Calculated properties

| Crystal | Symmetry | Case | Functional | Result |
|---|---|---|---|---|
| ZrPdSi | P-62m | - | DFT-LDA | electronic DOS in a window of about ±0.2 eV centered on the Fermi energy 0.446 states/eV per atom |
| SrPbGe₂O₆ | No. 225 | under uniaxial strain of +0.75% in the [111] direction | HSE06 hybrid DFT | calculated direct band gap 1.817 eV; total energy per atom referenced to zero strain 0.629 meV atom⁻¹; tension-positive uniaxial stress 2.752 GPa |
| YSiTe₃ | No. 162 | - | r2SCAN+D3(BJ) | conduction-band effective mass 0.44 mₑ |
| CsLiZrF₆ | No. 149 | -1.5% equibiaxial strain in (0001) | revTPSS | hole eff. mass (directional harmonic avg.) 2.503 mₑ |